First-principles data

PBEsol ΔSCF on r²SCAN+rVV10 geometries run on bare amorphous InGaZnO4, surface Ga atom (bonded to 3 O, and to F of the adsorbate; 1.2 Å below the adsorbate-free surface's top heavy atom) beside intact adsorbed WF6, coverage 0.86 per nm² (remark: its lab check passed, but had no case like this; one small patch, and a learned potential made the glass; partly dissociated, with a bond stretched by over 18%; its calibration, in a metal, may not carry over; a bond of the surface opens) finished: Ga 2p3/2 BE (vs. E_vac of the adsorbate-free surface, one-point calibration to experiment) = 1123.84 eV